orthorhombic Cs2H2FCl3 [#42], -2.4% strain applied along the [100] axis by DFT-PBEsol → lowest zone-centre optic mode frequency (negative when imaginary) 12.18 1/cm, mean high-frequency relative permittivity 2.466, orientationally averaged refractive index in the long-wavelength limit 1.570
cubic CrMn2Ga [#225], +2.4% biaxial (001) strain at constant perpendicular cell length by PET-OMat-S (machine-learned potential) → lowest zone-centre optic mode frequency (negative when imaginary) 132.0 1/cm
Ti4CuAl5 [P-6m2] by DFT-HSE06 → lowest zone-centre optic mode frequency (negative when imaginary) 65.40 1/cm
trigonal Hf3S3Se2Te [#156], ε_biax = +0.75% in the (0001) plane by rVV10 → lowest zone-centre optic mode frequency (negative when imaginary) 18.01 1/cm